the gas-phase dissociation SiH2Br → SiHBr + H | ωB97M-V//ωB97X-D3(BJ) (remark: not checked against measurements) | bond dissociation energy at 0 K: 2.37 eV
the reaction SiBrI3* → SiBrI2* + I* on Si-terminated TiSi(210) (axes b < c < a) | rev-vdW-DF2 (remark: it probably has a faster way to split; further bonds break past the saddle) | length of the breaking Si-I bond in the transition state: 3.63 Å | imaginary frequency of the transition state (magnitude, rigid slab): 30 cm-1 | q$_{Bader}$(ads) at the TS: -0.89 e | ΔZPE‡ (forward): 0.00 eV
beta-gallium sesquioxide (C2/m), C in an interstitial position, charge +2, C1 symmetry, atom: the defect's C, with 2 O and 1 Ga as neighbours | r2SCAN | Einstein frequency along the stiffest axis (all other atoms fixed): 1214 cm-1 | single-atom vibrational frequency along the axis of intermediate stiffness with all other atoms frozen: 1096 cm-1 | lowest principal Einstein frequency of the atom with the rest of the lattice held fixed: 457 cm-1
bare a-InGaZnO$_4$ surface, C atom (bonded to H, O and 2 C) of intact adsorbed iPrOH, adsorbate coverage of 0.86 per nm² | PBEsol ΔSCF on r2SCAN+rVV10 geometries (remark: not checked against measurements; one small patch, and a learned potential made the glass) | core-level C 1s binding-energy shift (relative to C bonded to H, O and 2 C in gaseous iPrOH): 0.23 eV
amorphous multicomponent oxide with In, Ga and Zn cations in a mole ratio of 1:3:2, O atom (bonded to 1 In and 3 Zn; 3.55 Å from the defect) at an O vacancy holding two H (charge +2; as one H on metal and a hydroxyl; the missing O was bonded to 2 In and 1 Ga; nearest metals Ga at 1.9 Å, In at 2.1 Å, In at 2.2 Å, Ga at 3.2 Å and Ga at 3.2 Å) | r2SCAN (remark: such values missed their lab check; a learned potential made the glass) | ¹⁷O NMR quadrupolar coupling parameter C_Q: -3.52 MHz | quadrupole asymmetry parameter η: 0.40
gas-phase electron-impact dissociative ionization Re(O)H + e⁻ → O⁺ + ReH + 2e⁻ | PBE0-D3(BJ)//ωB97X-D3(BJ) (remark: not checked against measurements; includes a large, rough spin-orbit shift; a ground state's spin is unsure) | 0 K thermochemical threshold energy: 20.15 eV
α-quartz SiO2 (P3221), interstitial O next to interstitial O, charge +1, spin 1/2, about C2 symmetry, nucleus: O with 1 O at 1.16 Å, part of the defect and with the most spin, mean of 2 alike | HSE06 | ¹⁷O A-tensor eigenvalue of smallest magnitude: 44.2 MHz | principal component of A(¹⁷O) with the second-largest magnitude: 64.2 MHz | ¹⁷O principal hyperfine coupling constant (largest in magnitude): -220 MHz | A$_{iso}$^core(¹⁷O): 82.2 MHz
monoclinic HfO2 (P21/c), W on Hf's site, charge +2 | HSE06 | 4th shortest W–O interatomic distance: 1.99 Å | bond-stretching force constant k between W and its 4th closest O atom: 7.4 eV/Å² | 5th shortest W–O interatomic distance: 2.01 Å | bond-stretching force constant k between W and its 5th closest O atom: 6.0 eV/Å² | 6th shortest W–O interatomic distance: 2.13 Å | bond-stretching force constant k between W and its 6th closest O atom: 1.5 eV/Å²
amorphous SiOCN containing 11 atomic percent hydrogen (modeled as Si$_{40}$O$_{40}$N$_{18}$C$_{10}$H$_{14}$), one Cl2 molecule, deepest energy well in a single cell, centered 2.9 Å from the closest atom of the undisturbed matrix, with a closest contact of 2.62 Å between Cl and N | r2SCAN on r2SCAN+rVV10 geometries (remark: not checked against measurements; the glass is a bond-switching model; for the intact gas, which may also react with the glass) | incorporation energy relative to the isolated gas species (negative if bound): -0.36 eV
transition state of the gas-phase reaction Si(CH3)2(N(CH3)2)2 + cyclo[OSiH2OSiH2] → Si(CH3)2(N(CH3)2)(OSiH2OSiH2N(CH3)2), singlet path; second reactant: a molecular model of a siloxane ring of two Si; surface modeled: silica | ωB97X-D3(BJ) | length of the Si-N bond being cleaved: 1.99 Å | Si-N Mayer bond order (breaking bond): 0.59 | length of the Si-O bond being cleaved: 2.25 Å | Si-O Mayer bond order (breaking bond): 0.29 | r(Si–O) for the bond being formed: 1.93 Å | Si–O Mayer bond order (forming bond): 0.57
monoclinic zirconium(IV) oxide, Fe dopant on a Zr site, charge-state-specific ground-state geometry | DD-r2SCAN (remark: the supercell may bias an open shell's anisotropy; not checked against measurements) | slope of defect formation energy vs. (001) biaxial tensile strain, charge state -2, Fermi level at VBM: -78 meV/% | dE_f/dε (uniaxial stress ∥ [100], tensile ε > 0, q = -2, E$_F$ = E$_{VBM}$): -96 meV/%
HCl adsorbed on Al-terminated θ-CuAl2(001) precovered with 9.6 Cl per nm², 1.46 nm² cell | r2SCAN+rVV10//rev-vdW-DF2 (remark: the same calculation in rev-vdW-DF2 missed its lab check on clean surfaces; the surface itself rearranges; the layer has a lower arrangement that the search missed; may include a further rebuilding of the surface) | adsorption energy ΔE$_{ads}$ (exothermic negative): -0.46 eV
hexagonal Rh$_6$Sn$_4$B (P6$_3$/mmc), r2SCAN lattice parameters and atomic positions | r2SCAN+SOC | ballistic conductance per unit area across the (0001) plane: 0.282 ×10¹⁵ S/m² | ballistic conductance per unit area across the (10$\bar{1}$0) plane: 0.176 ×10¹⁵ S/m² | ballistic conductance per unit area across the (11$\bar{2}$0) plane: 0.176 ×10¹⁵ S/m² | ballistic conductance per unit area across the (10$\bar{1}$1) plane: 0.187 ×10¹⁵ S/m²
TiCl4 adsorbed on fluorinated hexagonal La2O3(0001), with 15.0 F per nm², non-dissociative adsorption, θ = 0.83 nm⁻² | r2SCAN+rVV10 (remark: not checked against measurements; one of several forms of this termination; the surface is metastable, as it has a lower form) | adsorbate binding energy E$_b$ (more negative = stronger binding): -0.99 eV
Σ = 33 (441) symmetric tilt boundary about the [1$\bar{1}$0] axis in fcc Ir | PBEsol (remark: not checked against measurements; the cut leaves faces that lie above the crystal's plain ones) | separation work: 5.46 J m⁻²
SiCl3F adsorbed on Si-terminated MnP-type RhSi(011) (axes b < a < c) | rev-vdW-DF2 (remark: this method missed its lab check) | adsorption energy ΔE$_{ads}$ (exothermic negative): -0.42 eV | E$_f$ (vs. HF(g), SiH$_4$(g), HCl(g), H$_2$(g)): -4.06 eV
amorphous SiO$_2$ film on amorphous InGaZnO$_4$, Si atom (bonded to 4 O at 1.60 to 1.67 Å; 4.3 Å from the defect's centre; 1.1 Å into the amorphous SiO2 from the interface) at an O vacancy with added N (charge +3; spin moment 2 μB; 0.2 Å into the amorphous InGaZnO4 from the interface) in a stack | PBEsol ΔSCF on HSE06 geometries (remark: atoms' shifts narrowly missed their lab check; one small model of the interface; the mean of any spin-split line; includes a wider rearrangement of the stack; atoms move off their sites; the frozen core made Si's shifts 12% too large in test molecules) | Si 2p CLS vs. the same atom with the defect absent: 1.34 eV
Co(CO)(NO) → Co(NO) + CO (gas phase) | B2GP-PLYP-D3(BJ)//ωB97X-D3(BJ) (remark: not checked against measurements; a ground state's spin is unsure; lacks the spin-orbit correction) | bond dissociation energy at 0 K: 2.44 eV
elementary step CH$_3$C(O)NCH$_2$* + O* → CH$_3$C(O)NCH* + OH* on Co(0001) | optB88-vdW//rev-vdW-DF2 (remark: not checked against measurements) | ΔE$_r$ (each adsorbed species calculated separately): 0.31 eV
4H-SiC (P63mc), Ca on C's site, 4H polytype, hexagonal (h) C site, charge -1, 1 unpaired electron, Ca relaxed off the site, no free-carrier scattering, averaged over directions | r2SCAN + T-matrix and Boltzmann transport (remark: this method missed its lab check on dopants that give free carriers; the defect's scattering is probably a little low; leaves out scattering by the defect's spin or reorientation; rough, as it's largely extrapolated to long waves; rough, as an atom is too loosely held to be harmonic; its structure depends on the supercell's size) | κ$_L$ at 300 K with 1 × 10²¹ defects/cm³: 51.6 W/m-K
a Si dangling bond (backed by three O) near the interface of SiO2 on the polar faces of 4H-SiC, 4.6 Å into the amorphous SiO2 from interface 1, the Si face, (0001), of 4H-SiC against SiO2, total charge 0, reaction: Si-F + H2O → Si-OH + HF | r2SCAN (remark: one path at one site in one model; a higher saddle may be missing; not checked against measurements) | forward energy barrier: 1.52 eV | barrier height for the reverse reaction: 1.10 eV
oxygen interstitial (O_i) in amorphous In$_2$O$_3$, at a site where it rests at charge 0 as a peroxide ion, with O bonded to In at 2.24 Å, In at 2.37 Å, In at 2.47 Å, and O bonded to In at 2.28 Å, In at 2.29 Å, In at 2.31 Å | HSE06 (remark: a learned potential made the glass; not checked against measurements, and a related check on crystals missed; a single hole may be bound too weakly; one site in one model) | U_eff: -0.63 eV
Pca2_1 Hf$_{0.5}$Zr$_{0.5}$O$_2$ (100) slab in vacuum (6 cation layers), polar c axis, layer-by-layer Hf/Zr ordering, no adsorbates | HSE06 on r2SCAN+rVV10 geometries (remark: this method missed its lab check; the k-mesh can miss a band edge) | bulk-referenced ionization potential of the positively polarized surface: 8.53 eV | ionization energy (IE) from the bulk VBM at the face with negative polarization charge: 8.73 eV
F on O's site in amorphous Ga-Zn oxide (Ga:Zn = 1:1), at an O site originally bonded to Ga at 1.91 Å, Zn at 1.98 Å, Zn at 2.00 Å, Zn at 2.02 Å, Fermi level at the conduction band minimum, against ½F2 and ½O2 | r2SCAN (remark: a learned potential made the glass; not checked against measurements; one site in one model; in a larger cell the conduction band may take its electrons) | E$_f$ (q = -1): 0.95 eV
bare Mo(110), TiCl4 adsorbed, 1.12 nm² cell | RPBE//r2SCAN+rVV10 (remark: not checked against measurements; the adsorbed molecule has a nearly broken bond) | energy change on adsorption of the intact molecule (negative if bound): -1.80 eV
stannite-type Cu$_2$ZnGeTe$_4$, r2SCAN lattice parameters and atomic positions | r2SCAN + Boltzmann transport with a constant mean free path (remark: this method missed its lab check; without dispersion, so weakly bound layers or chains may lie too far apart; its Fermi surface is small, so slight doping could change this greatly; it has a gap, or nearly one, in some functional, so may be no metal; a component's sign depends on the scattering that is assumed; the bands' parts of the mean Hall coefficient nearly cancel, so unequal scattering could change even its sign) | ordinary Hall coefficient R$_0$ at 295 K in a weak field parallel to a (negative for electron-like carriers): 75.8 ×10⁻¹⁰ m³/C | ordinary part of the weak-field Hall coefficient at 295 K for H//c (R$_H$ < 0 if electron-like): -291 ×10⁻¹⁰ m³/C | directional mean of the ordinary Hall coefficient for ω$_{cτ}$ ≪ 1 at 295 K (R$_H$ < 0 for electrons): -46.6 ×10⁻¹⁰ m³/C
the gas-phase dissociative ionization e⁻ + TiF4(py) → TiF4 + pyridine⁺ + 2 e⁻, py: pyridine | ωB97M-V//ωB97X-D3(BJ) (remark: not checked against measurements) | 0 K thermochemical threshold energy: 9.96 eV
amorphous In-Ga-Zn oxide (In:Ga:Zn = 2:2:1), In atom (bonded to 6 O at 2.04 to 2.50 Å), defect-free, quenched sample 8 | r2SCAN with semicore states (remark: such values missed their lab check, which had only other elements; a learned potential made the glass) | indium-115 quadrupolar coupling C_Q: -322 MHz
the gas-phase reaction CH3C(O)OH + SiCl(OSiH3)3 → HCl + Si(OSiH3)3(OC(O)(CH3)), second reactant: a molecular model of a chloride; surface modeled: silica | ωB97M-V//ωB97X-D3(BJ) (remark: not checked against measurements) | H(products) − H(reactants) at 298 K: -17.2 kJ/mol | reaction Gibbs energy Δ$_r$G at 100 °C and 1 bar: 3.3 kJ/mol | reaction Gibbs energy Δ$_r$G at 200 °C and 1 bar: 7.9 kJ/mol | reaction Gibbs energy Δ$_r$G at 300 °C and 1 bar: 12.3 kJ/mol | reaction Gibbs energy Δ$_r$G at 400 °C and 1 bar: 16.5 kJ/mol
one Nb atom on freestanding graphene with a single C vacancy surrounded by 3 substitutional N atoms in place of its rim atoms | RPBE on r2SCAN+rVV10 geometries (remark: the same calculation in r2SCAN+rVV10 missed its lab check) | E$_b$ at the lowest-energy site, relative to the free atom (positive = bound): 5.58 eV | energy relative to an adatom on the pristine sheet at its deepest site: -4.85 eV
gaseous CH3OO, name: methylperoxyl radical | B2GP-PLYP-D3(BJ)//ωB97X-D3(BJ) | adiabatic electron affinity (EA_a): 1.07 eV
the reaction SiI3OC(CH3)(CHC(CH3)(O))* → SiI2OC(CH3)(CHC(CH3)(O))* + I* on Ru/Si-terminated CsCl-type RuSi(110) | rev-vdW-DF2 (remark: this method missed its lab check; it probably has a faster way to split) | TS energy vs. gas-phase reactant: -1.59 eV